Computed values

[GFN1-xTB (tight binding)] PbSi4C3Ge2 in Imm2: volume = 17.0 Å³/atom
[HSE06] orthorhombic perovskite potassium niobate, external pressure of 10 GPa: electron effective mass = 0.44 m_e